First-principles data

[r2SCAN+rVV10] PtIn2 (110) [Fm-3m]/Cu (110) [Fm-3m] interface, fit 3: W_sep = 2.62 J/m^2, shortest nearest-neighbor distance across the interface = 2.60 Å, work function of PtIn2 minus that of Cu = -0.0463 eV
[r2SCAN+rVV10] Pt (111) on top of lithiophosphate-type Li3PO4 (010): interfacial distance = 2.47 Å
[r2SCAN+rVV10] TlInSe2 (110) [I4/mcm]/BAs (111)A [F-43m] interface, fit 2: W_sep = 0.600 J/m^2, shortest nearest-neighbor distance across the interface = 2.04 Å, interface dipole potential = -1.58 eV
[DFT (r2SCAN)] GaTa (Cmcm): calculated bandgap = 0.00 eV
[r2SCAN+rVV10 with HSE06 band edges] SrBi2O4 (100) [C2/m] covered by ZrO2 (110) [Pca21]: VBO (ZrO2 relative to SrBi2O4) = -0.399 eV, CBO (ZrO2 relative to SrBi2O4) = 1.57 eV
[r2SCAN+rVV10] Co (110) [Fm-3m]/CaWO4 (112) [I41/a] interface: shortest nearest-neighbor distance across the interface = 1.98 Å, interface dipole potential = 0.471 eV
[r2SCAN+rVV10 with HSE06 band edges] Cu2GeTe3 (010) [Imm2]/Ba4Ta2O9 (10-10) [P63/m] interface (remark: this method failed a lab check: a barrier's change between two metals on one substrate): n-SBH = 3.61 eV, p-SBH = 1.99 eV
[r2SCAN+rVV10 with HSE06 band edges] Zr2Si (211) [I4/mcm]/ZrGeTe4 (010) [Cmc21] interface (remark: this method failed a lab check: a barrier's change between two metals on one substrate): n-SBH = 0.139 eV, p-SBH = 0.499 eV
[r2SCAN+rVV10] CoGa (110) [Pm-3m]/Cu3Al (100) [Pmmn] interface: W_sep = 3.31 J/m^2, shortest nearest-neighbor distance across the interface = 2.47 Å, work function of CoGa minus that of Cu3Al = 0.0847 eV
[r2SCAN+rVV10 with HSE06 band edges] TaP (001) [I41md]/Bi2MgO6 (110) [P42/mnm] interface (remark: this method failed a lab check: a barrier's change between two metals on one substrate): n-SBH = -1.18 eV, p-SBH = 2.25 eV
[r2SCAN+rVV10] Cu (110) [Fm-3m]/Lu2WO6 (100) [P2/c] interface, fit 3 (remark: this method failed a lab check: work of separation): W_sep = 1.23 J/m^2
[r2SCAN+rVV10 with HSE06 band edges] Cmcm ZrSi2(021) on C2/c Y2SiO5(11-1) (remark: this method failed a lab check: a barrier's change between two metals on one substrate): n-SBH = 2.14 eV, p-SBH = 4.42 eV
[r2SCAN+rVV10] monolayer antimonene/VS2 interface: unrelaxed work of adhesion = 0.308 J/m^2, interlayer distance = 3.23 Å, WF of the contact = 5.67 eV, vacuum level shift on adding the 2D layer = -0.808 eV
[r2SCAN+rVV10 with HSE06 band edges] P4/nmm SnO(001) on I-42d CuGaSe2(110): VBO (SnO relative to CuGaSe2) = 0.310 eV, CBO (SnO relative to CuGaSe2) = -0.812 eV
[DFT (r2SCAN)] FeYSi (P4/nmm): formation energy per atom = -0.55 eV atom⁻¹
[r2SCAN+rVV10 with HSE06 band edges] Co2Si (001) [Pnma]/ZnTe (110) [F-43m] interface (remark: this method failed a lab check: a barrier's change between two metals on one substrate): n-SBH = 0.940 eV, p-SBH = 1.09 eV